| formula | symmetry | case | theory | mean outward shift of the defect site's first shell of neighbours [Å] | largest shift of a host atom [Å] |
|---|---|---|---|---|---|
| bis(hydrazine)manganese(II) chloride | C2/m | Mn(Cl)⁰, 30-atom supercell | DFT-HSE06 | -0.057 | 0.189 |
| InGa3TeSe3 | P1 | neutral Ga vacancy (site 1 of 6), 32-atom cell | r2SCAN+D3(BJ) | -0.213 | 1.343 |
| Mg2GaAl3O8 | R3m | neutral O vacancy (next to 3 Al and 1 Mg), 56-atom cell | DFT-r2SCAN | -0.034 | 0.134 |
| strontium ruthenium iron germanide (SrRuFeGe2) | I-4m2 | v(Ru)⁰, 25-atom supercell | DFT-r2SCAN | -0.189 | 0.263 |